When ZnIn₅N₆ in P31m, trigonal is calculated with r2SCAN+rVV10, the cell volume per atom is 15 Å³/atom.

We ran DFT-r2SCAN on Ti₃In in Pm-3n, cubic and found that its cell volume per atom is 18 Å³/atom.

We ran r2SCANh on SiSe in C2/m, monoclinic and found that its cell volume per atom is 28 Å³/atom.

When In2B3Se3 in P-1 is calculated with DFT-r2SCAN, the cell volume per atom is 37 Å³/atom.

We ran DFT-PBEsol on Ta₂MoCN₂ in P3m1, trigonal and found that its cell volume per atom is 11 Å³/atom.

We ran DFT-r2SCAN on Fe₅TiO₈ in R-3m, rhombohedral and found that its cell volume per atom is 11 Å³/atom.

We ran r2SCANh on Rb₆MnInO₆ in P2₁, monoclinic and found that its cell volume per atom is 21 Å³/atom.

When ordered Cd₀.₅Zn₀.₅GeAs₀.₅P₁.₅ in P1, triclinic is calculated with DFT-r2SCAN, the cell volume per atom is 22 Å³/atom.